DFT results

With PBEsol, we obtain for cinnabar-type HgSe (remark: doubtful) a low-frequency dielectric constant of 32. In the lab, HgSe (zincblende, F-43m) shows a static permittivity of 25.6 (low frequency).

With PBEsol, we obtain for α-Si3N4 in P31c a low-frequency dielectric constant of 8. When it is measured, the static permittivity is 7.68 (α, CVD, at 35 GHz, density 3.15 g/cm3).

With PBEsol, we obtain for rocksalt AgCl a low-frequency dielectric constant of 12. Experimentally, it has a static permittivity of 12.3 (at 2 MHz).

With PBE, we obtain for CdMgO2 in #156 (remark: doubtful) a low-frequency dielectric constant of 9.